HfTiSe4 (space group P-4m2) was studied in PW91 (remark: doubtful: it includes the strain energy of another functional's geometry), where its ΔH_f equals -0.90 eV atom⁻¹.

An atomically thin sheet of gallium monosulfide (+3% in-plane uniaxial strain perpendicular to the shortest lattice vector) was studied in PBE0@PBE, where its electron affinity (EA) equals 3.47 eV.